Computed values

Li4Ni3GaGe2 in R-3m, no. 166 was studied in r2SCAN, where its heat of formation equals -0.31 eV atom⁻¹.

FeF4 in P-1 was studied in PBE, where its calculated electronic band gap equals 0.74 eV.

When MnBi (NiAs type, P63/mmc) is measured, the density is 9040 kg/m³. Within r2SCAN, MnBi in P4/mmm is found to have a density ρ of 9.45 g/cm3, an energy relative to the most stable decomposition products of 243 meV per atom, an E_coh per atom of 2.56 eV atom⁻¹ and a density of states at the Fermi level of 0.52 per eV per atom.

Within r2SCAN0, HeCs2SiF6 in P-3m1, no. 164 is found to have a volume of 21.7 A^3/atom.

CmBO3 in P21/c, no. 14 was studied in r2SCAN+rVV10, where its density ρ equals 9.03 g/cm3 and its E_coh per atom equals 6.96 eV atom⁻¹.

(S2OF2)(SeF4) in P1, no. 1 was studied in r2SCAN+D3, where its density ρ equals 2.56 g/cm3.

NaBe13 in Fm-3c was studied in r2SCAN, where its density ρ equals 1.75 g/cm3, its energy relative to the most stable decomposition products equals 37 meV per atom, its E_coh per atom equals 3.57 eV atom⁻¹ and its density of states at the Fermi level equals 0.09 per eV per atom.

Within r2SCAN, CsAg3S2 in R-3m, no. 166 is found to have a heat of formation of -0.42 eV atom⁻¹.